At the PBEsol level, WMoC [P21212] shows a formation enthalpy of -0.16 eV per atom.

According to PW91, a sheet of Ta3CrSe8 (remark: doubtful: it includes the strain energy of another functional's geometry) has a formation enthalpy of -0.71 eV per atom.

At the PBE level, ZrMoN₂ [P6̄m2] (remark: doubtful: it includes the strain energy of another functional's geometry) shows a formation enthalpy of -0.96 eV per atom.

At the RPBE level, Ga₂Al₂NAsP₂ [Cm] (remark: doubtful: it includes the strain energy of another functional's geometry) shows a formation enthalpy of -0.50 eV per atom.

According to PBE, NaScPd₂ [P4/mmm] has a formation enthalpy of -0.57 eV per atom.

According to r²SCAN, Sn2S3Se [Cm] (remark: doubtful: it includes the strain energy of another functional's geometry) has a formation enthalpy of -0.48 eV per atom.

According to SevenNet-0+D3(BJ) (machine-learned potential), W₂Mo₂S₅Se₃ [Cm] has a formation enthalpy of -0.90 eV per atom.

At the revPBE level, Rb₄PtPdC₄ [P3̄m1] (remark: doubtful: it includes the strain energy of another functional's geometry) shows a formation enthalpy of -0.12 eV per atom.

According to PBE, TaNbN₂ [P6̄m2] (remark: doubtful: it includes the strain energy of another functional's geometry) has a formation enthalpy of -1.10 eV per atom.

According to PBE, Mg₂SSe [P3m1] has a formation enthalpy of -1.33 eV per atom.

According to r²SCAN, SnSiO₄ [P2₁2₁2] has a formation enthalpy of -2.23 eV per atom.

According to PBE, CdZnCl₄ [P2/m] (remark: doubtful: it includes the strain energy of another functional's geometry) has a formation enthalpy of -1.08 eV per atom.

According to PBEsol, hafnium zirconate [P2₁/m] (remark: doubtful: it includes the strain energy of another functional's geometry) has a formation enthalpy of -3.58 eV per atom.

At the PBEsol level, ZrHf₃O₈ [Cmmm] shows a formation enthalpy of -3.49 eV per atom.

According to PBEsol, LiMg₂Ag₃ [P3̄m1] (remark: doubtful: it includes the strain energy of another functional's geometry) has a formation enthalpy of -0.23 eV per atom.

According to LDA, BiSbN₂F₂ [C2/c] (remark: doubtful: it includes the strain energy of another functional's geometry) has a formation enthalpy of -0.96 eV per atom.